Calculated properties

Crystal  Symmetry  Method  Formation energy [eV per atom]
BaIr2Sn2  P4/nmm, tetragonal  r²SCAN  -0.48